HSE12 run on Sc3Pt2Ga3 (P-62m), (10-10) slab, 18.3 Å thick finished: density of electronic states g(E) within roughly 0.2 eV on either side of the Fermi level = 0.423 states/eV per atom